With r²SCAN, we obtain for FeNi3Cu4 (C2/m) a plasma frequency of 4.54 eV, a rms Fermi velocity of 4.03 ×10⁵ m/s, a resistivity times mean free path of 10.3 ×10⁻¹⁶ Ω m², a lowest plasma frequency of 3.72 eV, a highest plasma frequency of 5.21 eV and a resistivity times mean free path along best axis of 7.28 ×10⁻¹⁶ Ω m². With r²SCAN, we obtain for KNa2FeH6 (P-1) a net magnetic moment of 0.0 μB/atom. Calculations on Na3YCr2S6 (C2/m) with r²SCAN yield a net magnetic moment of 0.0 μB/atom. Calculations on AgVOF4 (P2_1/c) with r²SCAN yield an elastic constant (C44) of 12.6 GPa, an elastic constant (C55) of 8.2 GPa, an elastic constant (C66) of 15.4 GPa, an elastic constant (C15) of 5.4 GPa, an elastic constant (C25) of 3.8 GPa and an elastic constant (C35) of 3.2 GPa. Calculations on K2TlUCl6 (C2/m) with r2SCAN+U yield a mean electron effective mass of 1.50 m_e. Calculations on Mn3Ga2Cr12Se24 (I-4m2) with r²SCAN yield an electron density of states mass of 0.38 m_e, an effective density of conduction states at 300 K of 5.8e+18 per cm³, a distance to the next conduction band of its spin of 0.60 eV, a distance to the conduction bottom of the other spin of 0.13 eV, a hole mass of 3.3 m_e and a hole density of states mass of 2.6 m_e. Calculations on SrIr2Zn (R-3m) with r²SCAN yield a field gradient Vzz (Sr) of -12.6 ×10²¹ V/m², a field gradient's asymmetry (Sr) of 0.00, a quadrupole coupling size (Sr) of 92.9 MHz, a highest NQR line (Sr) of 15.5 MHz, a field gradient Vzz (Zn) of 11.6 ×10²¹ V/m² and a field gradient's asymmetry (Zn) of 0.00. Calculations on monoclinic Ca2Nb2O7 with r²SCAN yield an electron density of states mass of 2.0 m_e, an effective density of conduction states at 300 K of 7.1e+19 per cm³, a distance to the next conduction band of 0.08 eV, a hole mass of 9.3 m_e, a hole density of states mass of 8.7 m_e and an effective density of valence states at 300 K of 6.4e+20 per cm³.